{"compound": "AgCu2PSe4(100) surface", "space_group": "I-42m", "system": "11.4 Å film", "method": "DFT (r2SCAN)", "computed band gap [eV]": 1.17}
{"compound": "Ir3Ni(110) surface", "space_group": "P4/mmm", "system": "5.7 Å film", "method": "hybrid DFT (HSE06)", "computed band gap [eV]": 0.00}
{"compound": "LaY3Ni14", "space_group": "R3m", "method": "r2SCAN+rVV10", "computed band gap [eV]": 0.00}
{"compound": "W2PtPd3", "system": "(110)-oriented film, about 9 Å thick (on the ordered crystal's own axes), with Cu for the outermost Pd", "method": "hybrid DFT (HSE06)", "computed band gap [eV]": 0.00}